CsNaNpCl6 (space group P-31c) / r²SCAN+U / n(Cs 5p) per atom summed over filled states: 6.0 / DOS-weighted average of E − E_VBM over occupied Cs 5p states: -6.17 eV / n(Np 6d) per atom summed over filled states: 2.1 / n(Np 5f) per atom summed over filled states: 3.8 / DOS-weighted average of E − E_VBM over occupied Np 5f states: -0.69 eV / n(Cl 3p) per atom summed over filled states: 5.5
C18H14N4OS (space group P21) / r²SCAN+rVV10 / n(N 2p) per atom summed over filled states: 3.3 / DOS-weighted average of E − E_VBM over occupied N 2p states: -4.84 eV / n(S 3p) per atom summed over filled states: 4.3 / DOS-weighted average of E − E_VBM over occupied S 3p states: -1.18 eV
Ca2NiIrSn4 (space group Amm2) / DFT-r2SCAN / n(Sn 5p) per atom summed over filled states: 3.0 / normalized first moment of the occupied Sn 5p projected density of states about E_F: -3.27 eV
Ta4Nb2Zn3C3 (space group C2/c) / DFT-r2SCAN / n(Ta 5d) per atom summed over filled states: 4.0 / normalized first moment of the occupied Ta 5d projected density of states about E_F: -3.21 eV / n(Nb 4d) per atom summed over filled states: 4.2 / normalized first moment of the occupied Nb 4d projected density of states about E_F: -2.95 eV / n(Zn 3d) per atom summed over filled states: 9.9 / normalized first moment of the occupied Zn 3d projected density of states about E_F: -7.00 eV
CaAu2Ga (space group Pnma) / DFT-r2SCAN / n(Au 5d) per atom summed over filled states: 9.7 / normalized first moment of the occupied Au 5d projected density of states about E_F: -4.98 eV / n(Ga 4s) per atom summed over filled states: 1.4 / normalized first moment of the occupied Ga 4s projected density of states about E_F: -6.84 eV / n(Ga 4p) per atom summed over filled states: 2.8 / normalized first moment of the occupied Ga 4p projected density of states about E_F: -3.27 eV
K2CuGeBr5 (space group Cmc2_1) / r²SCAN+rVV10 / n(K 3p) per atom summed over filled states: 6.0 / DOS-weighted average of E − E_VBM over occupied K 3p states: -13.93 eV / n(Cu 3d) per atom summed over filled states: 9.9 / DOS-weighted average of E − E_VBM over occupied Cu 3d states: -0.94 eV / n(Ge 4s) per atom summed over filled states: 2.0 / DOS-weighted average of E − E_VBM over occupied Ge 4s states: -7.51 eV
TiMn4Pt15 (space group P4/mmm) / DFT-r2SCAN / n(Ti 3d) per atom summed over filled states: 2.8 / normalized first moment of the occupied Ti 3d projected density of states about E_F: -3.06 eV / n(Mn 3d) per atom summed over filled states: 5.5 / normalized first moment of the occupied Mn 3d projected density of states about E_F: -2.87 eV / n(Pt 5d) per atom summed over filled states: 9.0 / normalized first moment of the occupied Pt 5d projected density of states about E_F: -3.54 eV
Ba2Au6ZnAl (space group R-3m) / DFT-r2SCAN / n(Ba 5p) per atom summed over filled states: 6.0 / normalized first moment of the occupied Ba 5p projected density of states about E_F: -14.17 eV / n(Au 5d) per atom summed over filled states: 9.8 / normalized first moment of the occupied Au 5d projected density of states about E_F: -4.64 eV / n(Zn 3d) per atom summed over filled states: 10 / normalized first moment of the occupied Zn 3d projected density of states about E_F: -7.60 eV
Bi3BS6 (space group Cmc2_1) / DFT-r2SCAN / n(Bi 6s) per atom summed over filled states: 2.0 / DOS-weighted average of E − E_VBM over occupied Bi 6s states: -9.97 eV / n(Bi 6p) per atom summed over filled states: 2.1 / n(B 2p) per atom summed over filled states: 2.3 / n(S 3p) per atom summed over filled states: 4.6 / DOS-weighted average of E − E_VBM over occupied S 3p states: -2.35 eV
KCdAcCl6 (space group P-31c) / r²SCAN+rVV10 / n(K 3p) per atom summed over filled states: 6.0 / DOS-weighted average of E − E_VBM over occupied K 3p states: -10.76 eV / n(Cd 4d) per atom summed over filled states: 10 / DOS-weighted average of E − E_VBM over occupied Cd 4d states: -6.06 eV / n(Ac 6d) per atom summed over filled states: 1.5 / n(Ac 5f) per atom summed over filled states: 0.5
C8H10KNO6S (space group P-1) / r²SCAN+rVV10 / n(N 2p) per atom summed over filled states: 3.7 / DOS-weighted average of E − E_VBM over occupied N 2p states: -5.82 eV / n(H 1s) per atom summed over filled states: 0.6 / DOS-weighted average of E − E_VBM over occupied H 1s states: -5.91 eV / n(S 3p) per atom summed over filled states: 1.3 / DOS-weighted average of E − E_VBM over occupied S 3p states: -6.92 eV
C16H15NO4 (space group P-1) / r²SCAN+rVV10 / n(C 2p) per atom summed over filled states: 2.7 / DOS-weighted average of E − E_VBM over occupied C 2p states: -5.31 eV / n(H 1s) per atom summed over filled states: 0.7 / DOS-weighted average of E − E_VBM over occupied H 1s states: -6.09 eV / n(O 2p) per atom summed over filled states: 4.5 / DOS-weighted average of E − E_VBM over occupied O 2p states: -4.94 eV
KPt6AgB2 (space group P6/mmm) / DFT-r2SCAN / n(B 2p) per atom summed over filled states: 2.5 / normalized first moment of the occupied B 2p projected density of states about E_F: -5.31 eV
La2Pt5Ge (space group Cm) / DFT-r2SCAN / n(Ge 4s) per atom summed over filled states: 1.4 / normalized first moment of the occupied Ge 4s projected density of states about E_F: -9.81 eV / n(Ge 4p) per atom summed over filled states: 2.8 / normalized first moment of the occupied Ge 4p projected density of states about E_F: -4.16 eV
K3Zn2Cl2F5 (space group I4/mmm) / DFT-r2SCAN / n(F 2p) per atom summed over filled states: 5.8 / DOS-weighted average of E − E_VBM over occupied F 2p states: -2.47 eV
TaRhGe (space group F-43m) / DFT-r2SCAN / n(Ge 4p) per atom summed over filled states: 3.1 / DOS-weighted average of E − E_VBM over occupied Ge 4p states: -2.74 eV